Within optB86b-vdW, a neutral C interstitial in Ti4Rh3 (space group R-3) (28-atom cell, Rh-rich) (remark: doubtful: it includes the strain energy of another functional's geometry) is found to have a formation energy E_f of -0.2 eV.
Ga3AlBAs5 (space group Cm) was studied in DFT (PBEsol) (remark: without LO-TO splitting), where its top zone-centre optical mode equals 596 cm^-1.